Computed values

A neutral Li interstitial in InAl3Sb4 (I-42m) (32-atom cell) was studied in BEEF-vdW, where its calculated largest energy gap near the Fermi level equals 0.993 eV and its calculated ε(lowest unoccupied) − ε(highest occupied) equals 0.000 eV. YScN2 (Pmm2) was studied in HSE06, where its calculated largest energy gap near the Fermi level equals 1.022 eV and its calculated ε(lowest unoccupied) − ε(highest occupied) equals 1.022 eV. A gallium-for-cadmium substitution (site 3 of 5) in Hg2Cd5S6Se (Imm2) (1/10 substitution) was studied in TASK, where its calculated largest energy gap near the Fermi level equals 0.996 eV and its calculated ε(lowest unoccupied) − ε(highest occupied) equals 0.000 eV. Within HSE06, a neutral sulfur-site vacancy (site 4 of 4) in Cd5MgS4Te2 (P3m1) (36 atoms/cell) is found to have a calculated largest energy gap near the Fermi level of 1.153 eV and a calculated ε(lowest unoccupied) − ε(highest occupied) of 1.153 eV.